Calculated properties

## diamond (C), Ag_C defect, spin state with total moment 2 μB for defect charge -1 and 1 μB for defect charge -2
HSE results
remark: the spin is unsure
ε(-/2-) − E_v: 4.39 eV
E_c − ε(-/2-): 0.91 eV

## alpha-Al2O3 in No. 167, (Zn_Al–Si_Al) defect complex, charge-state-specific ground-state geometry
HSE results
remark: its two charges lie on unlike sites or axes; not checked against measurements
ε(+/0) − E_v: 0.56 eV
dε(+1/0)/dP, referenced to the VBM: 2 meV/GPa
d(E_C − E_T)/dp, +1/0 level: 50 meV/GPa

## Re_Mo–H_ad defect pair in a free-standing trigonal-prismatic (2H) MoTe2 monolayer
HSE results
remark: the same atoms are lower as another defect; a charge is only barely stable; such values missed their lab check
ε(2+/+) − E_v: 0.11 eV
E_c − ε(2+/+): 1.46 eV
(+2/+1) transition level referenced to vacuum: -5.11 eV

## 4H-SiC, (F_i–Ti_Si) defect complex, charge-state-specific ground-state geometry
r²SCAN results
remark: its two charges lie on unlike sites or axes; not checked against measurements
ε(+/-) − E_v: 0.81 eV
dε(+1/-1)/dP, referenced to the VBM: -4 meV/GPa
d(E_C − E_T)/dp, +1/-1 level: 6 meV/GPa

## isolated Ti adatom on 2% biaxially compressed free-standing monolayer 2H-MoS2
rev-vdW-DF2 results
remark: such values missed their lab check
ε(2+/+) − E_v: -0.15 eV
E_c − ε(2+/+): 1.96 eV
(+2/+1) transition level referenced to vacuum: -6.21 eV

## ordered Ga0.25Al0.75P in No. 215, Ba_Ga defect, ordered alloy
G0W0 from r2SCAN + r2SCAN relaxation energies results
remark: not converged with the cell's size; not checked against measurements
ε(+/0) − E_v: 0.54 eV
ε(0/-) − E_v: 1.10 eV

## gamma-InSe in No. 160, Ag_i defect
DD-RSH-CAM + a hydrogenic model with r2SCAN's band mass results
remark: a lower state may be missing; less sure for a partly filled d or f shell; this method missed its lab check
ε(+/0) − E_v: 1.43 eV
E_c − ε(+/0): 0.02 eV

## Mg3CdTe4 in P-43m, C on Mg's site, an ordered alloy
r2SCAN+rVV10 with HSE06 band edges results
remark: spin-orbit coupling matters here, and is left out; a charge may not be stable; an unsure finite-size correction; the host's gap may be too narrow
ε(2-/3-) − E_v: 2.73 eV
E_c − ε(2-/3-): 0.03 eV

## rhombohedral YOF, N_O defect
HSE results
remark: the host's gap may be too narrow; not checked against measurements
ε(4+/2+) − E_v: 1.77 eV
E_c − ε(4+/2+): 4.87 eV
ε(0/-) − E_v: 2.50 eV
E_c − ε(0/-): 4.14 eV

## rutile SnO2, Fe_Sn defect, charge-state-specific ground-state geometry
DD-r2SCAN results
remark: not checked against measurements
ε(+/0) − E_v: 0.95 eV
dε(+1/0)/dP, referenced to the VBM: 26 meV/GPa
d(E_C − E_T)/dp, +1/0 level: 28 meV/GPa

## interstitial Ni in Si-rich a-SiN:H (13 at.% H), mean over the most stable site of each cell
r²SCAN results
remark: not checked against measurements; the glass is a bond-switching model; inside a band
ε(2+/+) − E_v: -0.14 eV

## zinc-blende GaAs in F-43m, Zn on Ga's site next to a vacancy of Ga, net spin 0 μB at charge -2 and 1 μB at charge -3
HISS results
remark: the same atoms are lower as another defect; the spin is unsure; the pair isn't bound at some charges; this method missed its lab check
ε(2-/3-) − E_v: 0.76 eV
E_c − ε(2-/3-): 0.96 eV